## zinc in place of an tungsten atom in amorphous W39Si23N38, site average
RPBE on r²SCAN geometries results
remark: not checked against measurements; a learned potential made the glass; some hops don't start from their lowest state; only 1 site gave a value; sites were chosen for an easy hop of the host's atom
attractive interaction energy with a neighbouring W vacancy (negative if repulsive): 1.11 eV
ΔEa vs W self-diffusion, vacancy hop (barrier difference − binding): -1.67 eV

## β-Si3N4(0001) with OH at 6.0 × 10¹⁴ cm⁻² and NH at 6.0 × 10¹⁴ cm⁻², reaction O-H* + AlMe3 → O-AlMe2* + CH4 (first ligand exchange), lateral cell size 1.50 nm²
r²SCAN+rVV10 results
remark: one edge is a state of the slab's back
position of the reacted slab's lowest empty electronic state relative to E_vac after release of any product gas: -1.53 eV

## alpha-Al2O3 (R-3c), C on O's site next to Hf on Al's site, charge 0, spin 1/2, about C1 symmetry, nucleus: O with 4 Al at 1.87 to 1.94 Å, 2.83 Å from the atom with the most spin
r²SCAN on HSE06 geometries results
spin-up minus spin-down electron count in the atom's Voronoi cell: 0.012 electrons

## reaction Mo(PhMe)2* → Mo(PhMe)* + PhMe* on Mo(110) precovered with 1.1 PhMe per nm², lateral cell area: 1.75 nm²
harmonic transition-state theory on r²SCAN+rVV10//rev-vdW-DF2 results
remark: the same calculation in rev-vdW-DF2 missed its lab check on clean surfaces' barriers; the barrier may be far too high, as the path may not begin at the reactant's lowest pose; the path may rise further; any barrier to entering the layer is left out; only an estimate, as no saddle converged; may be too fast, as any rise to the separated fragments isn't counted
log10 of the reactive sticking probability at 300 °C, assuming no blocking by the layer: 0.0

## amorphous phase of HfSiO4, reaction Si-O + CH3OH → Si-OCH3 + H-O of one molecule with one Si-O bond, at one 1.59 Å bond picked for a low product, with the attacked Si bonded to 4 O, and the leaving O to 1 Si and 1 Hf at an angle of 103° to the bond, with the molecule beside it, before it reacts
r²SCAN+rVV10 results
remark: a learned potential made the glass; other bonds change too
Bader effective charge of the Si being attacked: 3.22 e
atoms-in-molecules (AIM) net charge of the leaving oxygen: -1.47 e
QTAIM charge of the molecule's O atom: -1.23 e
AIM charge on the hydrogen atom being transferred: 0.65 e

## rhombohedral LaAlO3 (R-3c), Cr on Al's site, net spin 2 μB at charge +1 and 3 μB at charge 0
HISS results
remark: the carrier changes its orbital on the way; such barriers missed their lab check, and real ones can be far lower
nonradiative hole capture barrier in the Marcus approximation, charge state 0 before capture: 0.06 eV

## amorphous In-Ga-Zn oxide (In:Ga:Zn = 2:3:1), O atom (bonded to 1 In and 2 Ga at 1.87 to 2.14 Å), defect-free, quenched sample 5
r2SCAN meta-GGA results
remark: such values missed their lab check; a learned potential made the glass
nuclear quadrupole coupling constant C_Q of ¹⁷O: 4.87 MHz
EFG asymmetry parameter η: 0.69

## bixbyite In2O3, N at the O position adjacent to Hf at the In position, most stable configuration of each charge state
HSE06 hybrid DFT results
remark: the pair may not be bound; the supercell may bias an open shell's anisotropy; its two charges lie on unlike sites or axes; not checked against measurements
CTL (+2/+1) referenced to the valence band edge, cell volume changed hydrostatically by -1.5%: 1.391 eV
CTL (+2/+1) referenced to the valence band edge, cell volume changed hydrostatically by +1.5%: 1.464 eV
CTL (+2/+1) from the valence band edge at +1% strain, [110] uniaxial loading, most favourable orientation: 1.443 eV

## an intermediate of the gas-phase ligand exchange Ga(C2H5)2(CH3) + Al(CH3)3 → Ga(C2H5)(CH3)2 + Al(C2H5)(CH3)2, singlet, with both the old and the new bonds
ωB97X-D3(BJ) results
Al-C internuclear distance for the bond formed in going from reactants to products: 2.16 angstrom
Mayer bond order (MBO) of the Al–C bond created during the reaction: 0.53

## gaseous RuOCl2(CO)2
ωB97M-V//ωB97X-D3(BJ) results
remark: spin-contaminated; a ground state's spin is unsure
spin multiplicity M of the ground electronic state: 1

## Cl transfer to the surface (WCl6* → WCl5* + Cl*) on the Si-terminated (112) slab of tetragonal WSi2 with a preadsorbed H layer of 7.2 atoms nm⁻², lateral cell area: 1.24 nm²
r²SCAN+rVV10//rev-vdW-DF2 results
remark: the same calculation in rev-vdW-DF2 missed its lab check on clean surfaces' barriers; the layer rearranges into a higher form than its reference, and a lower one may exist; a ligand has nearly left the adsorbed molecule; no saddle, and the path may rise further
peak energy of the proposed reaction pathway with respect to the adsorbed reactant: 0.20 eV

## 3C-SiC (F-43m, no. 216), Mn at the Si position, 3C polytype, charge -2, spin 5/2, about Td symmetry, nucleus: Si with 4 C at 1.82 to 1.90 Å, 3.08 Å from the atom with the most spin, mean of 12 alike
PBEsol on HSE06 geometries results
remark: the isotropic part lacks core polarization
isotropic HFCC of ²⁹Si: -4.88 MHz
anisotropic ²⁹Si hyperfine constant b (A∥ = a + 2b): -0.34 MHz

## AlN (F-43m, no. 216), under (111)[1-10] shear, all other stress components relaxed
r2SCAN meta-GGA results
Al-N bond length (most elongated bond of this type) under a shear strain of 33.2%: 1.925 angstrom
Al-N bond length (most elongated bond of this type) under a shear strain of 35%: 1.925 angstrom

## encounter complex for gas-phase conversion of TiHBr3 and AlH3 into TiH2Br2 and AlH2Br by ligand exchange, spin-zero state
r²SCAN-D4//ωB97X-D3(BJ) results
remark: not checked against measurements
relative enthalpy ΔH at 298 K (isolated reactants taken as zero): -142.3 kJ mol⁻¹

## gaseous GaCl2(hfac), name: dichloro(hexafluoroacetylacetonato)gallium
ωB97M-V//ωB97X-D3(BJ) results
proportion of C 2p character in the vertically ionised molecular orbital: 55 %
proportion of O 2p character in the vertically ionised molecular orbital: 37 %
proportion of Cl 3p character in the vertically ionised molecular orbital: 4 %
RMS radius of the orbital vacated by vertical ionization: 1.8 angstrom

## amorphous indium gallium zinc oxide (In:Ga:Zn = 3:2:1 in atomic ratio) with interstitial oxygen, site where the defect resides as a peroxide in charge state 0, first O coordinated by In (2.11, 2.34, 2.56 Å), second O by In (2.17, 2.26, 2.31 Å)
r2SCAN meta-GGA results
remark: a learned potential made the glass; not checked against measurements, and a related check on crystals missed; a single hole may be bound too weakly; one site in one model; includes a lasting rearrangement of the glass
acceptor level (0/−) below Ec: 0.89 eV
acceptor level (0/−) above Ev: 0.56 eV